When Al_{i} migration in alpha-quartz germanium(IV) oxide (P3_121) (path: the lowest for long-range travel, charge +1) is calculated with HSE (remark: not checked against measurements), the ΔP_min, lowest principal value of the transition-state elastic dipole tensor less the orientational average of the ground-state one (P > 0 for expansion) is -11.5 eV, the middle eigenvalue of ΔP = P_saddle − ⟨P_ground state⟩, with ⟨ ⟩ the average over orientations (positive for lattice expansion) is -6.1 eV and the largest principal value of the saddle-point elastic dipole tensor relative to the orientationally averaged ground-state dipole tensor (positive for lattice expansion) is -4.8 eV.